Computed values

Within PBEsol on HSE06 geometries, Zn on Al's site next to interstitial H in alpha-Al2O3 in R-3c (charge -1, spin 1/2, about C3 symmetry, nucleus: Al with 6 O at 1.86 to 1.98 Å, 2.79 Å from the atom with the most spin, mean of 6 alike) (remark: this charge is never the stable one) is found to have a ²⁷Al quadrupolar coupling constant of -3.76 MHz and a spin-up minus spin-down electron count in the atom's Voronoi cell of -0.001 electrons.

A substitutional Cr impurity at the Al site (CrAl) in 2H-aluminum nitride (charge 0, spin 3/2, about Cs symmetry, nucleus: Al with 4 N at 1.89 to 1.90 Å, 3.11 Å from the atom with the most spin, mean of 2 alike) was studied in DD-PBE0 on HSE06 geometries, where its ²⁷Al quadrupolar coupling constant equals 2.04 MHz and its spin-up minus spin-down electron count in the atom's Voronoi cell equals 0.007 electrons.